First-principles data

When O2 adsorbate on a bare α-Al2O3(1-102) slab (adsorbed as the whole molecule, 0.82 per square nanometre) is calculated with RPBE-D3//r2SCAN+rVV10 (remark: not checked against measurements), the adsorption energy (negative if bound) is -0.15 eV. We ran r2SCAN on an O atom (bonded to 1 In and 3 Zn; 2.53 Å from the defect) at interstitial H (charge -1; as H on metal; nearest metals Zn at 1.6 Å, Zn at 1.8 Å, Zn at 2.5 Å, In at 2.9 Å and Zn at 3.3 Å) in amorphous In-Zn oxide (In:Zn = 1:2) (remark: not checked against measurements; a learned potential made the glass; usually not the lowest form at this charge; without the cell's charged background, about 0.2 eV higher per unit of positive charge; with the core hole its sign may differ) and found that its O 1s binding energy shift in the initial-state approximation, relative to the O mean in the pristine film is -0.29 eV and its initial-state ΔBE(O 1s) vs. the same atom without the defect is -0.28 eV.